First-principles data

ωB97M-V//PBE0-D3(BJ) predicts that the gas-phase reaction RhH(PF3)4 + NH3 → Rh(NH2)(PF3)4 + H2 (remark: not checked against measurements; a species has a lower, rearranged form) has a molar enthalpy of reaction, Δ_rH_m, at 298 K of 294.6 kJ mol⁻¹, a ΔG_rxn at 298 K and 1 bar of 290 kJ mol⁻¹, a ΔG_rxn at 500 K and 1 bar of 288 kJ mol⁻¹ and a ΔG_rxn at 700 K and 1 bar of 285 kJ mol⁻¹. PBE0-D3(BJ) predicts that the gas-phase reaction MoO2(tBu-amd)2 + NH3 → MoO2(NH2)(tBu-amd) + HtBu-amd (tBu-amd: N,N'-di-tert-butylacetamidinato) (remark: not checked against measurements) has a molar enthalpy of reaction, Δ_rH_m, at 298 K of 20.4 kJ mol⁻¹ and a ΔS(298 K, 1 bar) for the reaction of 82 J/(mol K).